Computed values

* Ti₂AlC (P6₃/mmc, no. 194), vacancy-mediated K diffusion, replacing aluminum, with an aluminum-site vacancy as its partner: RPBE on r2SCAN geometries (remark: the same calculation in r2SCAN missed its lab check; a structure wasn't relaxed in its final electronic state; diffusion in real samples may be far faster) equilibrium-vacancy diffusion activation energy with μ_Al set to bulk Al 3.23 eV
* titanium disilicide (Cmcm, no. 63), vacancy-mediated Hf diffusion, substituting for Ti, with an Ti vacancy partner, cell setting a < c < b, rich conditions bounded by the elemental phases or by spontaneous vacancy formation, other compounds neglected: RPBE on r2SCAN geometries (remark: the same calculation in r2SCAN missed its lab check; diffusion in real samples may be far faster) Ti-rich activation energy for diffusion via equilibrium vacancies 7.50 eV, Si-rich activation energy for diffusion via equilibrium vacancies 6.12 eV